First-principles data

the Ti(0001)/4H SiC(0001)A contact, coincidence cell 3 was studied in r²SCAN+rVV10 with HSE06 band edges (remark: this method failed a lab check: a barrier's change between two metals on one substrate), where its Schottky barrier to the conduction band equals 1.06 eV and its Schottky barrier to the valence band equals 2.08 eV.
Within r²SCAN+rVV10 with HSE06 band edges, Ir(001) on Ca-ended CaSnO3(010) (orthorhombic perovskite structure) is found to have a Schottky barrier to the conduction band of 1.23 eV.
the IrO2(101)/Bi2TeO6(110) contact was studied in r²SCAN+rVV10 with HSE06 band edges (remark: this method failed a lab check: a barrier's change between two metals on one substrate), where its Schottky barrier to the conduction band equals 0.477 eV and its Schottky barrier to the valence band equals 2.49 eV.
Within r²SCAN+rVV10 with HSE06 band edges, the Y4C5(010)/c-BN(110) contact (remark: this method failed a lab check: a barrier's change between two metals on one substrate) is found to have a Schottky barrier to the conduction band of 2.85 eV and a Schottky barrier to the valence band of 2.94 eV.
Within r²SCAN+rVV10 with HSE06 band edges, P-31c Ti6O(0001) on F-43m AlSb(111)A, fit 2 (remark: this method failed a lab check: a barrier's change between two metals on one substrate) is found to have a Schottky barrier to the conduction band of 0.892 eV and a Schottky barrier to the valence band of 0.662 eV.
Within r²SCAN with HSE06 band edges, Ta deposited on CdSe(10-10) (remark: this method failed a lab check: a barrier's change between two contacts on one III–V crystal; this method failed a lab check: a barrier's change between two nitrides or other such compounds on Si or Ge) is found to have a Schottky barrier to the conduction band of -0.451 eV and a Schottky barrier to the valence band of 1.87 eV.
Within r²SCAN with HSE06 band edges, Gd deposited on CdZnTe2(110) (remark: this method failed a lab check: a barrier's change between two contacts on one III–V crystal; this method failed a lab check: a barrier's change between two nitrides or other such compounds on Si or Ge; 4f levels left out) is found to have a Schottky barrier to the conduction band of 0.539 eV and a Schottky barrier to the valence band of 0.938 eV.
Within r²SCAN+rVV10 with HSE06 band edges, P63/mmc MnAs(10-10) on Pnma Sb2S3(100) (remark: this method failed a lab check: a barrier's change between two metals on one substrate) is found to have a Schottky barrier to the conduction band of 0.389 eV and a Schottky barrier to the valence band of 1.40 eV.
Within r²SCAN with HSE06 band edges, C49-TiSi2 deposited on SiGe(100) (remark: this method failed a lab check: a barrier's change between two nitrides or other such compounds on Si or Ge) is found to have a Schottky barrier to the conduction band of 0.648 eV and a Schottky barrier to the valence band of 0.387 eV.
the Ni3B(010)/rhombohedral CuAlO2(01-12) contact was studied in r²SCAN+rVV10 with HSE06 band edges (remark: this method failed a lab check: a barrier's change between two metals on one substrate), where its Schottky barrier to the conduction band equals 1.67 eV and its Schottky barrier to the valence band equals 1.83 eV.
W deposited on BAs(001) was studied in r²SCAN with HSE06 band edges (remark: this method failed a lab check: a barrier's change between two contacts on one III–V crystal; this method failed a lab check: a barrier's change between two nitrides or other such compounds on Si or Ge), where its Schottky barrier to the conduction band equals 1.24 eV and its Schottky barrier to the valence band equals 0.518 eV.
Sb deposited on BeTe(001) was studied in r²SCAN with HSE06 band edges (remark: this method failed a lab check: a barrier's change between two contacts on one III–V crystal; this method failed a lab check: a barrier's change between two nitrides or other such compounds on Si or Ge), where its Schottky barrier to the conduction band equals 1.96 eV and its Schottky barrier to the valence band equals 0.452 eV.
Pt deposited on ZnS(001) was studied in r²SCAN with HSE06 band edges (remark: this method failed a lab check: a barrier's change between two contacts on one III–V crystal; this method failed a lab check: a barrier's change between two nitrides or other such compounds on Si or Ge), where its Schottky barrier to the conduction band equals 1.69 eV and its Schottky barrier to the valence band equals 1.67 eV. Experiment gives Pt on ZnS a Schottky barrier for electrons of 1.84 eV (298 K, vacuum-cleaved surface, photoresponse).
the LiPb(11-20)/NaCl(100) contact, coincidence cell 2 was studied in r²SCAN+rVV10 with HSE06 band edges (remark: this method failed a lab check: a barrier's change between two metals on one substrate), where its Schottky barrier to the conduction band equals 1.83 eV and its Schottky barrier to the valence band equals 4.85 eV.
Within r²SCAN+rVV10 with HSE06 band edges, P-62m TaN(10-10) on P4/nmm NaMgAs(001), fit 2 (remark: this method failed a lab check: a barrier's change between two metals on one substrate) is found to have a Schottky barrier to the conduction band of 0.133 eV and a Schottky barrier to the valence band of 1.62 eV.
the Ti5Si3(10-10)/tetragonal HfO2(100) contact, coincidence cell 2 was studied in r²SCAN+rVV10 with HSE06 band edges (remark: this method failed a lab check: a barrier's change between two metals on one substrate), where its Schottky barrier to the conduction band equals 1.36 eV and its Schottky barrier to the valence band equals 4.95 eV.
Within r²SCAN+rVV10 with HSE06 band edges, the Co2FeAl(100)/SrSnO3(010) contact (remark: this method failed a lab check: a barrier's change between two metals on one substrate) is found to have a Schottky barrier to the conduction band of 0.547 eV and a Schottky barrier to the valence band of 3.03 eV.
Within r²SCAN+rVV10 with HSE06 band edges, the Al(111)/BaSe3(100) contact (remark: this method failed a lab check: a barrier's change between two metals on one substrate) is found to have a Schottky barrier to the conduction band of 0.971 eV and a Schottky barrier to the valence band of 0.886 eV.
the ZrSiS(001)/MgI2(0001) contact was studied in r²SCAN+rVV10 with HSE06 band edges (remark: this method failed a lab check: a barrier's change between two metals on one substrate), where its Schottky barrier to the conduction band equals 2.09 eV and its Schottky barrier to the valence band equals 2.05 eV.
the NbAs2(001)/AlN(10-10) contact was studied in r²SCAN+rVV10 with HSE06 band edges (remark: this method failed a lab check: a barrier's change between two metals on one substrate), where its Schottky barrier to the conduction band equals 2.43 eV and its Schottky barrier to the valence band equals 3.21 eV.
a TiS2 contact to 1L-WSSe (S side down) was studied in r²SCAN+rVV10 with HSE06 band edges (remark: this method failed a lab check: a barrier's change between two contacts, against spectra), where its Schottky barrier to the conduction band equals 1.71 eV and its Schottky barrier to the valence band equals 0.219 eV.
4H-SiC covered by Be2La2O5 was studied in r²SCAN with hybrid band edges (remark: a learned potential made the glass; this method failed a lab check: barrier for electrons), where its electron injection barrier equals 0.756 eV.
Within r²SCAN+rVV10 with HSE06 band edges, Pm-3m TbHg(110) on P63mc ZnO(11-20) (remark: this method failed a lab check: a barrier's change between two metals on one substrate; 4f levels left out) is found to have a Schottky barrier to the conduction band of -0.0700 eV and a Schottky barrier to the valence band of 2.59 eV.
the RuO2(101)/AlTaO4(001) contact, coincidence cell 2 was studied in r²SCAN+rVV10 with HSE06 band edges (remark: this method failed a lab check: a barrier's change between two metals on one substrate), where its Schottky barrier to the conduction band equals 2.61 eV and its Schottky barrier to the valence band equals 2.37 eV.